DFT results

[r²SCAN+rVV10] hydroxylated α-cristobalite SiO2(101) (single silanols, 4.9 OH/nm²), band of the bend of OH bonded to Si (the highest in wavenumber of 3 such; one mode per cell) at the reacting site before the step O-Ru(C5H5)(CO)2* + H2O → O-Ru(OH)(CO)2* + CpH (earlier: RuCpEt(CO)2 binds at O-H and loses Et as C2H6), supercell cross-section 1.6 nm² (remark: such values missed their lab check in r2SCAN+rVV10): wave number (harmonic) = 1090 cm^-1, harmonic wavenumber after deuteration (H → D) = 817 cm^-1
[PBEsol] clean Si(001)-2×1, with its top two layers of Ge, band of the Ge-H stretch of GeH bonded to three Ge (one mode per cell) at the reacting site after the step AsH3(g) → AsH2* + H* (at the two atoms of one dimer (bare Ge and bare Ge)), 2.4 nm² cell (remark: the product may have lower forms): wave number (harmonic) = 2003 cm^-1
[r²SCAN+rVV10] bare Mo(110), band of the C-H stretch of CH bonded to two C and three Mo (mixed with the C-H stretch of CH bonded to two C, Mo and Pt; the higher in wavenumber of 2 such; one mode per cell) at the reacting site after the step Pt(MeCp)Me3 → Pt(MeCp)Me2* + Me*, 1.1 nm² cell (remark: such values missed their lab check in r2SCAN+rVV10; other bonds also changed, which the equation doesn't show; the product may have lower forms): wave number (harmonic) = 3017 cm^-1, anharmonic vibrational frequency in the Morse approximation = 2877 cm^-1, harmonic wavenumber after deuteration (H → D) = 2219 cm^-1
[rev-vdW-DF2] Ru(0001), with a quarter layer of O in hcp hollows (2×2), band of the symmetric Ru-N stretch of N bonded to two C and two Ru (mixed with the motion of the slab's own bonds; skeletal bend at N bonded to two C and two Ru; one mode per cell) at the reacting site after the step Ti(NMe2)4 → Ti(NMe2)3* + NMe2*, 1.0 nm² cell (remark: such values missed their lab check in r2SCAN+rVV10; the product may have lower forms): wave number (harmonic) = 318 cm^-1